DFT results

SnGeSb2Te5 (space group Cm), (010) slab, 12.4 Å thick film; r²SCAN (remark: doubtful: it includes the strain energy of another functional's geometry); surface energy 0.15 J/m2
zinc-blende HgS, (110) slab, 12.5 Å thick film; PBEsol+D3(BJ); surface energy 0.53 J/m2
Ba2PtAuAs2 (barium platinum gold arsenide) (space group P-6m2), (11-20) slab, 6.6 Å thick film; PBEsol; surface energy 0.82 J/m2
TaAsP (space group C2/m), (100) slab, 11.9 Å thick film; PBE (remark: doubtful: it includes the strain energy of another functional's geometry); surface energy 1.56 J/m2
ordered LiTa0.5Nb0.5O3 (space group Amm2), (010) slab, 13.1 Å thick film; PBE (remark: doubtful: it includes the strain energy of another functional's geometry); surface energy 0.14 J/m2
C40 MoSi2, (0001) slab, 10.9 Å thick film; PET-OMAD-S (machine-learned potential); surface energy 1.89 J/m2
Mo2CoNi (space group Pmmm), (110) surface, 8.6 Å film; PBE; surface energy 2.46 J/m2
MgAgAs-type HfNiSn, (110) slab, 10.8 Å thick film; PBE; surface energy 1.89 J/m2
ordered W0.5Mo0.5Si2 (space group Cmmm), (100) slab, 4.5 Å thick film; PET-OMat-S (machine-learned potential); surface energy 2.05 J/m2
ScNbSi2 (scandium niobium silicide) (space group Pmn21), (100) slab, 7.4 Å thick film; MS2 (remark: doubtful: it includes the strain energy of another functional's geometry); surface energy 1.90 J/m2
3C-AlN, (110) slab, 9.3 Å thick film; PET-MAD-S 1.6 (machine-learned potential); surface energy 2.49 J/m2
TiTaGeSi3 (space group C2), (100) slab, 6.4 Å thick film; RPBE (remark: doubtful: it includes the strain energy of another functional's geometry); surface energy 1.71 J/m2